Simulation summary

ScGa3O6 in R3 by MACE-MPA-0 (machine-learned potential) -> min. optical phonon freq. at Γ (imag. as negative) 148.0 cm-1
WMoS2Se2 in Cm, (100) biaxial strain, ε = +1.5% by PET-OMAD-S+D3(BJ) (machine-learned potential) -> cell volume per atom 17.9 Å³ per atom
ZrTiN2 in P-3m1 by MS2 (remark: doubtful: it includes the strain energy of another functional's geometry) -> ΔEf -1.52 eV atom⁻¹
Ti2CoCu in Pm by PET-OMat-S (machine-learned potential) (remark: without LO-TO splitting) -> highest Γ-point phonon frequency 291 cm-1